Simulation summary

WPd9Zn2 (space group P4/mmm, no. 123), Ni at the Pd position (site 2 of 4), 1 in 36
functional: DFT (PBEsol)
D(E) averaged from about 0.4 eV below to about 0.4 eV above E_F: 0.714 states/eV per atom
degree of spin polarisation around E_F: -5.66 %
highest spin magnetic moment among all atomic sites: 0.541 Bohr magnetons

MoO2, (111) film, about 8 Å thick
functional: HSEsol
electron affinity (EA): 3.76 eV